{"formula": "a free-standing (110) film of 8 cation layers cut from polar orthorhombic (Pca21) HfO2", "case": "polar axis c, with 1 × (O replaced by 2 F) on each face per 36 Å² cell", "xc": "r²SCAN+rVV10", "remark": "not checked against measurements", "mean cation Bader charge in cation layer 1 (counted from the surface, mean of both faces) [e]": 2.66, "mean cation Bader charge in cation layer 2 (counted from the surface, mean of both faces) [e]": 2.67, "mean cation Bader charge in cation layer 3 (counted from the surface, mean of both faces) [e]": 2.66, "mean cation Bader charge in cation layer 4 (counted from the surface, mean of both faces) [e]": 2.66}
{"formula": "substrate-free Hf0.5Zr0.5O2 film 5 cation layers thick, cut parallel to the (011) plane of the non-polar Pbcn crystal", "case": "pristine surface, alternating planes of hafnium and zirconium, indexed using lattice parameters 4.9, 5.7 and 5.2 Å", "xc": "r²SCAN+rVV10", "remark": "not checked against measurements; it may have no barrier to the lower form; only metastable", "mean cation Bader charge in cation layer 1 (counted from the face with the higher vacuum level) [e]": 2.55, "mean cation Bader charge in cation layer 2 (counted from the face with the higher vacuum level) [e]": 2.64, "mean cation Bader charge in cation layer 3 (counted from the face with the higher vacuum level) [e]": 2.67, "mean cation Bader charge in cation layer 4 (counted from the face with the higher vacuum level) [e]": 2.64, "mean cation Bader charge in cation layer 5 (counted from the face with the higher vacuum level) [e]": 2.56}
{"formula": "slab model of the orthorhombic Pca21 ZrO2 (111) surface (free-standing, 8 cation layers)", "case": "c-axis polarization, 4 H2O added to each side of the slab, in-plane cell area 46 Å²", "xc": "r²SCAN+rVV10", "remark": "not checked against measurements", "mean cation Bader charge in cation layer 1 (counted from the polarization's positive face) [e]": 2.68, "mean cation Bader charge in cation layer 2 (counted from the polarization's positive face) [e]": 2.68, "mean cation Bader charge in cation layer 3 (counted from the polarization's positive face) [e]": 2.68, "mean cation Bader charge in cation layer 4 (counted from the polarization's positive face) [e]": 2.68, "mean cation Bader charge in cation layer 5 (counted from the polarization's positive face) [e]": 2.68, "mean cation Bader charge in cation layer 6 (counted from the polarization's positive face) [e]": 2.68}